Co7Mo3Nb2Al (R3m, no. 160) was studied in SevenNet-l3i5 (machine-learned potential), where its ΔE_f equals -0.2 eV per atom. Ni3Cu (R-3m) was studied in PBE, where its ΔE_f equals 0.0 eV per atom.